When B2 C1 S1 in I-42d is calculated with HSE06 hybrid DFT, the calculated band gap is 2.21 eV. We ran PET-MAD-S 1.6 (machine-learned potential) on Ag2 As1 S4 Tl1 in I222 and found that its volume is 24.0 Å³ per atom. When neutral copper on the zinc site (next to 10 Cu and 4 Zn) in Cu4 Zn3 in I4/mmm (35-atom cell) is calculated with r2SCAN meta-GGA, the mean outward shift of the defect site's first shell of neighbours is -0.017 Å and the largest shift of a host atom is 0.024 Å. When a neutral antimony monovacancy (site 2 of 4) in ordered Sn<sub>0.5</sub>Ge<sub>0.5</sub>Sb<sub>2</sub>Te<sub>4</sub> in Pm (28-atom cell, from the pure elements) is calculated with r2SCAN+rVV10, the defect formation energy is 0.40 eV. When B1 Hf1 N4 Zr4 in Cm is calculated with PET-MAD-S 1.6 (machine-learned potential), the energy of formation is -1.75 eV per atom. When Ni substituting for Si in orthorhombic MgSiN2 in Pna21 (1 in 8) is calculated with DFT (PBEsol), the net spin moment of the cell is 2 μB and the largest spin moment on one atom is 1.012 μB. We ran r2SCAN meta-GGA on a neutral cobalt monovacancy (next to 10 Co and 2 Pt) in Co8 Pt1 in I4/mmm (27-atom cell) and found that its density of states within about 0.4 eV of the Fermi level is 0.789 states/eV per atom, its spin polarisation near the Fermi level is -63.86 %, its net spin moment of the cell is 45.07 μB and its largest spin moment on one atom is 2.070 μB. When the (100) face of Co1 O4 V1 in C2/m (5.5 Å film) is calculated with DFT (PBEsol), the electron affinity is 6.80 eV. When the (001) face of Pt4 Sn1 in Imma (7.3 Å film) is calculated with r2SCAN meta-GGA, the density of states within about 0.2 eV of the Fermi level is 0.983 states/eV per atom. When Co1 Te1 Y3 in P2<sub>1</sub>/m is calculated with DFT (PBEsol), the volume is 24.8 Å³ per atom. When a tantalum atom occupying a niobium lattice site (site 5 of 5) in ordered NbAs<sub>0.5</sub>P<sub>0.5</sub> in C2 (1 in 16) is calculated with optB86b-vdW (remark: doubtful: it includes the strain energy of another functional's geometry), the substitution energy is 0.22 eV. When a scandium atom occupying a tungsten lattice site in O2 W1 in Fm-3m (1 in 8) is calculated with r2SCAN+SOC, the substitution energy is -7.28 eV. When the (110) face of Ca2 Ga1 Sr1 in P4/mmm (10.6 Å film) is calculated with HSE06 hybrid DFT, the calculated band gap is 0.00 eV. When Co3Si in P63/mmc is calculated with r2SCAN meta-GGA, the density of states within about 0.4 eV of the Fermi level is 1.057 states/eV per atom. When a neutral Ba vacancy in Ba2Ag3Al4Sn in P-4m2 (30-atom cell, from the pure elements) is calculated with r2SCAN meta-GGA (remark: doubtful), the defect formation energy is 3.25 eV. When a gallium atom occupying a tin lattice site in NiAs-type SnCu (1 in 16) is calculated with MACE-MPA-0 (machine-learned potential), the substitution energy is 0.09 eV. We ran AM05 on a neutral copper monovacancy (site 2 of 3) in Au1 Cu6 Sn5 in P-6m2 (36-atom cell) and found that its density of states within about 0.4 eV of the Fermi level is 0.371 states/eV per atom. When As2 Ba1 Fe1 Rh1 in I-4m2 is calculated with PBEsol+DMFT, the largest lasting moment of a d shell in the paramagnet is 0.475 μB, the largest instantaneous moment of a d shell is 1.888 μB and the mass enhancement of the quasiparticles is 1.358. We ran DFT-LDA on the (11-20) face of Co1 Ni1 in P-6m2 (6.1 Å film) (remark: doubtful: it includes the strain energy of another functional's geometry) and found that its surface energy is 3.12 J/m². When a two-dimensional (2D) nanosheet of Cl6 Cu2 Sn1 is calculated with HSE06 hybrid DFT, the ionization potential is 6.96 eV. We ran DFT (PBEsol) on the (100) surface of Sn5SSe4 in C2/m (12.1 Å film) (remark: doubtful: the cell, or its vacuum, may be too small for this result) and found that its surface energy is 0.29 J/m². We ran HSE06 hybrid DFT on K2InGaTe4 in I-4 (remark: doubtful: the cell and its end members may not have kept one structure) and found that its energy of mixing from KGaTe2 and KInTe2 in the I-42d structure is 1.091 meV/atom. We ran evGW0@r2SCAN on ordered MoS<sub>0.5</sub>Se<sub>1.5</sub> in Pmm2 and found that its calculated widest gap near the Fermi level is 1.229 eV and its calculated gap between filled and empty levels is 1.229 eV. When Cl substituting for S (site 2 of 2) in ZnIn2S2Se2 in P1 (1 in 10) is calculated with DFT (PBEsol), the substitution energy is 0.62 eV. We ran HSE06 hybrid DFT on ordered Cs<sub>1.5</sub>Rb<sub>0.5</sub>Te in P-4m2 and found that its calculated widest gap near the Fermi level is 2.516 eV and its calculated gap between filled and empty levels is 2.516 eV. We ran DFT (PBEsol) on a (110)-cut slab of Bi2 In1 Y1 (about 9 Å thick) (remark: doubtful) and found that its density of states within about 0.2 eV of the Fermi level is 0.488 states/eV per atom. When a tin atom occupying a tellurium lattice site (next to 2 Cu and 2 Ge) in Cu2 Ge1 Te3 in Cm (1 in 15) is calculated with vdW-DF3-opt1, the density of states within about 0.4 eV of the Fermi level is 0.277 states/eV per atom. We ran HSE06 hybrid DFT on W substituting for Ti in tetragonal BaTiO3 in P4mm (1 in 8) (remark: doubtful: it includes the strain energy of another functional's geometry) and found that its substitution energy is 4.67 eV. When a neutral lanthanum interstitial in La1 N2 in I4/mmm (24-atom cell) is calculated with MS0, the density of states within about 0.4 eV of the Fermi level is 0.442 states/eV per atom. We ran DFT-LDA on a sheet of SnGeSe3 in P-31m (1 layer) and found that its work function is 5.39 eV. When the (100) face of Pd5 Si1 Zn2 in Pbam (13.4 Å film) is calculated with HSE06 hybrid DFT, the work function is 4.48 eV. When a neutral Sc vacancy (site 1 of 2) in Sc2GaAl3N6 in P3m1 (48-atom cell, from the pure elements) is calculated with r2SCAN meta-GGA, the defect formation energy is 9.28 eV.